First-principles data

| crystal | space group | system | theory | remark | result |
|---|---|---|---|---|---|
| cubic AlCoIrHf | F$\bar{4}$3m, No. 216 | (110) facet, 8.7 Å film | optB86b-vdW | - | net magnetic moment 0.00 μB per atom |
| tetragonal Al$_{4}$Cr$_{3}$ | I4/mmm, No. 139 | (100) facet, 4.5 Å film | GGA-PBEsol | doubtful | density of states within about 0.2 eV of the Fermi level 0.630 states/eV per atom; spin polarisation near the Fermi level -15.94 %; largest spin moment on one atom 3.450 μB |